First-principles data

## bixbyite In₂O₃ (space group Ia-3, #206), V_In, 0 charge state, spin-1/2, at the In site with 6 O neighbors at an average distance of 2.19 Å, near-C2 symmetry
hybrid DFT (HSE06) results
total spin population on the In atoms: -0.01 electrons
total spin population on the O atoms: 1.00 electrons